Simulation summary

When Ni-substituted CoSi2(111) (Si-terminated, one Si → Ni, site depth 4.5 Å) is calculated with BEEF-vdW on rescaled rev-vdW-DF2 geometries (remark: the same calculation in rev-vdW-DF2 missed its lab check on pure metals; the thin clean slab is slightly more stable with its upper planes slid), the Ni-for-Si replacement energy (reference states: ferromagnetic solid for Ni, elemental solid for Si) is 0.64 eV and the segregation energy E_seg with respect to the same type of site at a depth of 6.1 Å (negative if this site is favoured) is -0.01 eV.
We ran BEEF-vdW on rescaled rev-vdW-DF2 geometries on one magnesium atom incorporated on the nickel sublattice of NiSi at 1.7 Å below the Ni/Si-terminated (111) face (lattice constants ordered b < a < c, magnesium displaced from the site upon relaxation) (remark: the same calculation in rev-vdW-DF2 missed its lab check on pure metals; a host atom moved far off its site; metastable, as a structure with a displaced host atom lies lower) and found that its ΔE for host + Mg(s) → host with Mg replacing one Ni + Ni(s, ferromagnetic) is 1.69 eV and its segregation energy E_seg with respect to the same type of site at a depth of 4.0 Å (negative if this site is favoured) is -0.72 eV.
When a single Ge_Ru defect on a site 3.9 Å under the stepped (10-15) surface of Ru is calculated with r2SCAN+rVV10 on rescaled rev-vdW-DF2 geometries (remark: the same calculation in rev-vdW-DF2 missed its lab check on pure metals), the substitutional formation energy E_form (Ge supplied by solid germanium, Ru removed to solid ruthenium) is 0.14 eV.
When one ruthenium atom incorporated on the zirconium sublattice of ZrSi2 at 4.6 Å below the silicon-terminated (021) face (axes c < a < b) is calculated with RPBE on rescaled rev-vdW-DF2 geometries (remark: the same calculation in rev-vdW-DF2 missed its lab check on pure metals), the substitutional formation energy E_form (Ru supplied by solid ruthenium, Zr removed to solid zirconium) is 2.49 eV.
When Sn-doped Nb(110) (one substitutional Sn in the topmost layer) is calculated with RPBE on rescaled rev-vdW-DF2 geometries (remark: the same calculation in rev-vdW-DF2 missed its lab check on pure metals), the energy change on replacing one niobium atom with tin (source: solid α-tin, sink: solid niobium) is -1.53 eV and the segregation energy E_seg with respect to the same type of site at a depth of 4.6 Å (negative if this site is favoured) is -0.97 eV.
When C_W in W(100) (site depth 1.5 Å) (C moves off-site on relaxation) is calculated with RPBE on rescaled rev-vdW-DF2 geometries (remark: the same calculation in rev-vdW-DF2 missed its lab check on pure metals; metastable, as a structure with a displaced host atom lies over 1 eV lower), the reaction energy for C substitution on the W site, consuming CH4(g) and producing 2 H2(g) and W(s) is 1.92 eV and the segregation energy E_seg with respect to the same type of site at a depth of 4.6 Å (negative if this site is favoured) is -2.46 eV.
When Br-substituted RuAl(100) (Al-terminated, one Al → Br, site depth 2.8 Å) is calculated with r2SCAN+rVV10 on rescaled rev-vdW-DF2 geometries (remark: the same calculation in rev-vdW-DF2 missed its lab check on pure metals), the formation energy of substitutional Br on the Al site relative to HBr(g) − 1/2 H2(g) and Al(s) is 5.05 eV and the segregation energy E_seg with respect to the same type of site at a depth of 5.8 Å (negative if this site is favoured) is 0.29 eV.
When F_Mo in Mo(111) (site depth 2.5 Å) (F moves off-site on relaxation) is calculated with r2SCAN+rVV10 on rescaled rev-vdW-DF2 geometries (remark: the same calculation in rev-vdW-DF2 missed its lab check on pure metals; a host atom moved far off its site; metastable, as a structure with a displaced host atom lies over 1 eV lower), the formation energy of substitutional F on the Mo site relative to HF(g) − 1/2 H2(g) and Mo(s) is 3.46 eV and the segregation energy E_seg with respect to the same type of site at a depth of 5.2 Å (negative if this site is favoured) is -0.38 eV.